Simulation summary

Within LAK on r2SCAN geometries, an O atom (bonded to 2 Ga and 1 Zn; 2.83 Å from the defect) at an O vacancy holding one H (charge +1; as H on metal; the missing O was bonded to 1 Ga and 2 Zn; nearest metals Ga at 1.9 Å, Zn at 2.1 Å, Zn at 2.2 Å, Zn at 3.0 Å and Ga at 3.0 Å) in reduced-density amorphous InGaZnO4 (ρ = 5.24 g cm⁻³) (remark: such values missed their lab check; a learned potential made the glass; includes a lasting rearrangement of the glass) is found to have an oxygen-17 quadrupolar coupling C_Q of 5.21 MHz.